First-principles data

Within RPBE against the same mixture relaxed again, Y4Te4I [I4/m] (compare: mixture) is found to have a RPBE energy relative to the mixture of competing phases of 52 meV per atom.
the Pd-Pt-In compound PdPtIn2 [#225] (compare: mixture) was studied in RPBE against the same mixture relaxed again, where its RPBE energy relative to the mixture of competing phases equals 64 meV per atom.
DyFeSi (dysprosium iron silicide) [#129] (compare: mixture) was studied in RPBE against the same mixture, where its RPBE energy relative to the mixture of competing phases equals -58 meV per atom.
Within RPBE against the same mixture relaxed again, CaKLu4NaO8 [#11] (compare: mixture) is found to have a RPBE energy relative to the mixture of competing phases of 19 meV per atom.
Within RPBE against the same mixture relaxed again, Al3HO5 [#9] (compare: mixture) is found to have a RPBE energy relative to the mixture of competing phases of 34 meV per atom.
Within RPBE against the same mixture relaxed again, Mo5OsSi12 [C2/m] (compare: mixture) is found to have a RPBE energy relative to the mixture of competing phases of 57 meV per atom.
Within RPBE against the same mixture relaxed again, As4Ge3Pt7Ti6 [#146] (compare: mixture) is found to have a RPBE energy relative to the mixture of competing phases of 45 meV per atom.
HfGe (hafnium germanide) [#225] (compare: mixture) was studied in RPBE against the same mixture relaxed again, where its RPBE energy relative to the mixture of competing phases equals 46 meV per atom.